Calculations on an O atom (neighbours Ga at 1.85 Å (which has 4 O), In at 2.06 Å (5 O), In at 2.26 Å (5 O); 3.21 Å from the defect) at an O vacancy (charge 0; the missing O was bonded to 3 In and 1 Zn; nearest metals Zn at 1.7 Å, In at 1.8 Å, In at 2.6 Å, In at 3.1 Å and In at 3.3 Å) in amorphous InGaZnO₄ quenched at 3 K/ps (spectral broadening 1 eV, measured ZnO peak used as the energy calibration standard) with r²SCAN with a full core hole (remark: such values missed their lab check; a learned potential made the glass) yield an O K-edge absorption onset at a cross section of 0.25 Mb of 531.22 eV, an O K-edge XAS centroid (528–548 eV) of 538.26 eV, an E_peak (O K-edge XAS, peak 1 of 2) of 533.6 eV and an O K-edge absorption peak energy (2nd of 2 peaks) of 536.9 eV.
Calculations on the gas-phase dissociative electron attachment e⁻ + Zr(NMe2)3(OSiH3) → Zr(NMe2)2(OSiH3) + NMe2⁻ with r²SCAN-D4//ωB97X-D3(BJ) (remark: not checked against measurements) yield a thermochemical threshold Eth(0 K) of 3.14 eV.
Calculations on a surface Hf atom (bonded to 4 O, and to Cl of the adsorbate; 0.8 Å below the adsorbate-free surface's top heavy atom) beside reacted Cl2 (split into Cl (on Hf) and Cl (on O)) on HfO₂(001) (monoclinic, clean surface) (adsorbed at an areal density of 0.95/nm²) with r²SCAN ΔSCF on r²SCAN+rVV10 geometries (remark: its lab check passed, but had no case like this; the surface is metastable, as it has a lower form; other products may be lower; less sure for a transition metal in a compound) yield a Hf 4f7/2 relative binding energy (substrate line set to zero) of -0.05 eV, a Hf 4f7/2 BE shift from the substrate line (initial-state part only) of -0.26 eV and a final-state component of the Hf 4f7/2 CLS (referenced to the substrate line) of 0.21 eV.
With r2SCAN meta-GGA, we obtain for Sn at the Σ9 (114)[1-10] symmetric tilt grain boundary in fcc Rh (one solute atom per 1.23 nm²) (remark: only its sign was checked against measurements; the host has moments that may be an artifact; the fracture surfaces are metastable) a ΔW_sep per solute atom (Rice-Wang), as-cleaved solute site, negative for embrittlement of -0.28 eV and a Δ(2γ_int), solute left at its as-cleaved site of -0.04 J m⁻².
With ωB97M-V//r²SCAN+rVV10, we obtain for pyridine adsorbed on GaN(10-10), with one F on each top Ga and one H on each top N (coverage 1.01 per nm², intact) (remark: not checked against measurements) an Ead (negative values indicate attraction to the surface) of -0.73 eV.
With HSE06 on r²SCAN geometries, we obtain for Hf-doped MgZnO₂ (Pmc2₁), 6.25% Hf_Mg, 1.3×10²¹ cm⁻³ (non-SOC calculation, ordered alloy host at its undoped r2SCAN lattice constants, periodic neutral impurity array) (remark: not checked against measurements) an EF − EC (rigid-band approximation, undoped host at the same electron concentration) of 1.589 eV and a DOS at the Fermi level in the rigid-band approximation (undoped host, same electron density) of 3.3e+21 per eV per cm³.
Calculations on O_N near the Al₂O₃/GaN(0001) interface (3.5 Å into the GaN from interface 2, the N face, (000-1), of GaN against Al2O3, at a site bonded to 4 Ga, Fermi level at the VBM of GaN, against O2 molecules and N2 molecules) with r2SCAN meta-GGA (remark: one site in one model; not checked against measurements) yield a formation energy (q = +1) of -3.65 eV.
Calculations on Mn-doped 4H-SiC (P6₃mc, 1.56% of Si sites substituted, 7.6×10²⁰ cm⁻³) (neutral dopant in a periodic supercell, quasi-cubic site with 4 C neighbors, undoped r2SCAN lattice parameters, 3m site symmetry, without SOC) with TASK on r²SCAN geometries (remark: not checked against measurements; another form is close in energy, and other methods may prefer it) yield a band center of the lowest minority-spin Mn d-derived CB state above the valence-band maximum of 3.30 eV, a bottom of the lowest Mn d level in the minority-spin channel of the conduction band, relative to the valence band maximum of 3.00 eV, a top of the lowest spin-minority Mn d-derived band in the CB, measured from the VBM of 3.50 eV, a filling of the lowest minority-spin manganese d level in the conduction band of 0.0 % and a localisation on the Mn atom of the lowest minority-spin Mn d band in the conduction band of 71 %.
With r²SCAN+rVV10, we obtain for an antiparallel bilayer of MgBr2 on HfSe2 with its upper layer shifted 5/6 of the cell's long diagonal from AbC CbA stacking (sites lettered from the bottom, anions in capitals, strained to a common lattice, AbC AcB is at 1/3) (remark: not checked against measurements) a relative stacking energy (AbC AcB set to zero) of 39.28 meV per unit cell, a van der Waals gap (distance between facing atomic planes) of 3.607 Å and a potential step ΔV (upper minus lower vacuum) of 85.6 mV.
Calculations on an As dangling bond (backed by two Ga and one As) near the interface of Al2O3 on As-terminated GaAs(001) (1.6 Å into the GaAs from interface 2, the lower As-terminated (001) face of GaAs against Al2O3, total charge 0, reaction: As-H + H′2 → As-H′ + HH′) with HSE06 hybrid DFT (remark: one path at one site in one model; an end point may not be fully relaxed; more than one step, with one saddle converged; not checked against measurements) yield a transition-state energy relative to the isolated neutral passivated site and gas-phase H₂ of 1.12 eV.
Calculations on gaseous Ir(allyl)(CO)2 (name: (allyl)dicarbonyliridium) with binary-encounter-Bethe (BEB) theory on G0W0 levels//ωB97X-D3(BJ) (remark: not checked against measurements) yield a maximum total electron ionization cross section σ_max of 21.3 Å² and an electron ionization (EI) cross-section peak energy of 77 eV.
Calculations on Ge randomly substituted for Ta in Ta in Im-3m (concentration of 3.0 per 100 host sites) with r²SCAN on PBEsol geometries yield a DOS at EF of 1.1 states/(eV atom).
Calculations on the reaction HfCl* + F* + HCl(g) → HfCl2* + HF(g) at a top Hf atom (originally bonded to 6 F) on HfF₄ (-111) surface (A = 1.78 nm² per surface cell) with HSE06-D3(BJ)//r²SCAN+rVV10 (remark: not checked against measurements) yield a reaction energy for uptake of the ligand of 0.11 eV.
Calculations on the decomposition of chemisorbed or physisorbed SiCl₃F to surface-bound SiCl₂F and Cl on Co/Si-terminated CoSi₂(110) with harmonic transition-state theory on r²SCAN+rVV10//rev-vdW-DF2 (remark: the same calculation in rev-vdW-DF2 missed its lab check on barriers) yield a log10 of the forward rate constant in s⁻¹ at 200 °C of 6.5, a log10 of the forward rate constant in s⁻¹ at 300 °C of 7.5, a log10 of the forward rate constant in s⁻¹ at 400 °C of 8.2, a log10 of the reverse rate constant in s⁻¹ at 300 °C, per site at unit coverages of -1.3 and a log10 of the reactive sticking probability at 300 °C of -4.7.
With HSE06 hybrid DFT, we obtain for the Al(Zr)-N(O) associate in ordered Hf₀.₅Zr₀.₅O₂ in Pc (polar orthorhombic phase, Hf and Zr in alternate (001) planes, charge -1, spin 1/2, on the O site with 1 Hf and 2 Zr at a mean 2.11 Å, about C1 symmetry, nucleus: Zr with 6 O at 2.02 to 2.35 Å and 1 N at 2.25 Å, 2.25 Å from the atom with the most spin) (remark: the isotropic part is numerically unsure by about 3 MHz; the isotropic part lacks core polarization) an a_iso(⁹¹Zr) of 11.0 MHz.
With r²SCAN molecular dynamics, we obtain for one impact of a neutral 25 eV Cl atom on Si(100)-(2×1):Cl with one Cl per dimer Si atom (impinging normally, impact parameters 1.91 Å (Si, 1.2 Å below the top) and 0.14 Å (Si, 2.5 Å below the top), slab 0 K, at the peak-force instant for the projectile) (remark: one trajectory, not a mean) an instantaneous force on the projectile of 43.6 eV/Å, an instantaneous distance of the projectile from the nearest silicon atom of 1.49 Å and a projectile's kinetic energy of 6.16 eV.